r2SCAN+rVV10 run on α-cristobalite SiO2(101) with 4.9 OCH3 per nm², N atom (in C2H6N; bonded to 2 C, and to C of the surface) of reacted SiMe3(NMe2) (split into C3H9Si (on O) and C3H9N (with CH3 from the slab, with no bond to the surface)), coverage 0.61 per nm² (remark: other products may be lower) finished: d(N–C) = 1.45 Å, r(N_ads–C_surf) = 1.45 Å, height above the topmost non-hydrogen atom of the adsorbate-free surface = 2.1 Å
r2SCAN+rVV10 run on clean monoclinic HfO2(-111) slab, N atom (in C2H6N; bonded to 2 C, and to Hf of the surface) of the adsorbed product of the step Ta(NMe2)5 → Ta(NMe2)4* + NMe2*, coverage 0.76 per nm² (remark: the product may have lower forms) finished: d(N–C) = 1.45 Å, r(N_ads–Hf_surf) = 2.08 Å, height above the topmost non-hydrogen atom of the adsorbate-free surface = 1.3 Å
r2SCAN+rVV10 run on hydroxylated bixbyite In2O3(111), with 3.4 bridging OH per nm², N atom (in C6H18N3Ti; bonded to 2 C and Ti) of the adsorbed product of the step O-H* + Ti(NMe2)4 → O-Ti(NMe2)3* + HNMe2, coverage 0.56 per nm² (remark: the product may have lower forms) finished: d(N–C) = 1.45 Å, d(N–Ti) = 1.90 Å, height above the topmost non-hydrogen atom of the adsorbate-free surface = 3.4 Å
r2SCAN+rVV10 run on uncovered (111) face of platinum, N atom (in C6H18N3Ti; bonded to 2 C and Ti) of the adsorbed product of the step Ti(NMe2)4 → Ti(NMe2)3* + NMe2*, coverage 0.94 per nm² (remark: the program warned about the relaxation's electronic state; the product may have lower forms) finished: d(N–C) = 1.45 Å, d(N–Ti) = 1.91 Å, height above the topmost non-hydrogen atom of the adsorbate-free surface = 3.7 Å
r2SCAN+rVV10 run on pristine p(2×2)-reconstructed Ge(100) with buckled dimers, N atom (in C4H13N2Si; bonded to 2 C and Si) of the adsorbed product of the step SiH(NMe2)3 → SiH(NMe2)2* + NMe2*, coverage 0.78 per nm² (remark: the product may have lower forms) finished: d(N–C) = 1.45 Å, d(N–Si) = 1.70 Å, height above the topmost non-hydrogen atom of the adsorbate-free surface = 2.9 Å
PBEsol at r2SCAN's lattice run on diamond (C), N_i defect, charge 0, C2v symmetry finished: shortest N–C bond length at the defect = 1.274 Å
r2SCAN+rVV10 run on bare C54-TiSi2(001), N atom (bonded to C and W) of intact adsorbed W(NtBu)2(NMe2)2, coverage 0.64 per nm² (remark: the thin slab distorts; the surface is metastable, as it has a lower form; partly dissociated, with a bond stretched by over 18%; a bond of the surface opens) finished: d(N–C) = 1.44 Å, d(N–W) = 1.78 Å, height above the topmost non-hydrogen atom of the adsorbate-free surface = 3.1 Å
r2SCAN+rVV10 run on bare TiN (100) substrate, N atom (in C10H24N3W; bonded to 2 C and W, and to Ti of the surface) of the adsorbed product of the step W(NtBu)2(NMe2)2 → W(NtBu)2(NMe2)* + NMe2*, coverage 0.86 per nm² (remark: the product may have lower forms) finished: d(N–C) = 1.47 Å, d(N–W) = 2.15 Å, r(N_ads–Ti_surf) = 2.16 Å, height above the topmost non-hydrogen atom of the adsorbate-free surface = 2.2 Å